We ran HSE06 hybrid DFT on Bi$_{3}$SeS$_{3}$ (space group P2$_{1}$/m) and found that its calculated electronic band gap E$_{g}$ with SOC included is 0.00 eV.
When AcAsO (space group Cmcm) is calculated with r2SCAN meta-GGA, the E$_{f}$ is -2.5 eV per atom.
We ran r2SCAN meta-GGA on the 121Sb Mössbauer spectrum of ScPt9Sb2 (space group P4/mmm) and found that its Sb Mössbauer isomer shift with respect to InSb is 0.78 mm/s, its electric quadrupole interaction parameter eQV_zz for antimony is -1.08 mm/s, its Sb-site V$_{zz}$ is 2.47 ×10²¹ V/m² and its Sb quadrupolar asymmetry parameter η$_{Q}$ is 0.00.
When SmAsTe (space group Pnma) is calculated with r2SCAN+rVV10, the m*$_{h}$,a is 0.23 m₀, the effective mass of holes in the b direction is 0.34 m₀ and the effective mass of holes in the c direction is 1.1 m₀.
We ran r2SCAN meta-GGA on Sr$_{2}$ZnRuO$_{6}$ (space group P2$_{1}$/c) and found that its 3d-projected electron count per Zn site in the occupied bands is 9.9, its centroid of the occupied Zn 3d PDOS (E$_{F}$ = 0) is -4.87 eV, its 4d-projected electron count per Ru site in the occupied bands is 5.4, its centroid of the occupied Ru 4d PDOS (E$_{F}$ = 0) is -4.87 eV, its 2p-projected electron count per O site in the occupied bands is 5.1 and its centroid of the occupied O 2p PDOS (E$_{F}$ = 0) is -2.77 eV.
When SrLaIn4 (space group F-43m) is calculated with r2SCAN meta-GGA, the E$_{f}$ is -0.6 eV per atom.
We ran r2SCAN meta-GGA on ZrIr2Si2 (space group P4/nmm) and found that its calculated band gap is 0.0 eV.
We ran r2SCAN meta-GGA on Ba$_{5}$Si$_{6}$ (space group Cmmm) and found that its mean imaginary part of the interband dielectric function from 800 to 2500 nm is 17.
When Ca$_{2}$La$_{3}$Si$_{3}$O$_{13}$ (space group P6$_{3}$/m) is calculated with r2SCAN meta-GGA, the 2p-projected electron count per O site in the occupied bands is 5.0 and the centre of gravity of the occupied O 2p states with respect to the top of the valence band is -1.83 eV.
When Pd$_{2}$Te$_{3}$ (space group Cmcm) is calculated with r2SCAN+rVV10, the average QTAIM charge of Pd is -0.12 e and the average QTAIM charge of Te is 0.08 e.
When Na2US3 (space group C2/m, monoclinic) is calculated with r2SCAN meta-GGA, the average Bader volume of Na is 9.4 Å³, the average Bader volume of U is 19.6 Å³ and the average Bader volume of S is 33.5 Å³.
When Ni$_{2}$IrZn$_{4}$ (space group I4/mmm) is calculated with r2SCAN meta-GGA, the optical reflectivity R at 450 nm is 51 %, the optical reflectivity R at 550 nm is 61 %, the optical reflectivity R at 633 nm is 60 % and the optical reflectivity R at 650 nm is 59 %.
When Mg3Ni7As4 (space group C2/m) is calculated with r2SCAN meta-GGA, the Ni-3d N(E$_{F}$) per eV per Ni atom is 0.69, the As-4s N(E$_{F}$) per eV per As atom is 0.037 and the As-4p N(E$_{F}$) per eV per As atom is 0.47.
When Y$_{3}$P$_{2}$Se (space group I4/mmm) is calculated with r2SCAN meta-GGA, the P-site V$_{zz}$ is -0.36 ×10²¹ V/m², the P quadrupolar asymmetry parameter η$_{Q}$ is 0.00, the Se-site V$_{zz}$ is -0.52 ×10²¹ V/m² and the Se quadrupolar asymmetry parameter η$_{Q}$ is 0.00.
When CaSnO$_{3}$ (space group C2/c) is calculated with r2SCAN meta-GGA, the elastic constant C$_{44}$ is 78.9 GPa, the elastic constant C$_{55}$ is 91.8 GPa, the elastic constant C$_{66}$ is 72.1 GPa, the elastic constant C$_{15}$ is 2.8 GPa, the elastic constant C$_{25}$ is 13.4 GPa and the elastic constant C$_{35}$ is 17.3 GPa.
When HfZr$_{3}$N (space group Cm) is calculated with r2SCAN meta-GGA, the elastic shear modulus is 60.2 GPa, the Young's modulus is 156 GPa, the Poisson's ratio is 0.30, the crystallographic density D$_{x}$ is 8.00 g/cc, the bulk modulus under hydrostatic loading is 126 GPa and the Ranganathan–Ostoja-Starzewski anisotropy index is 0.36.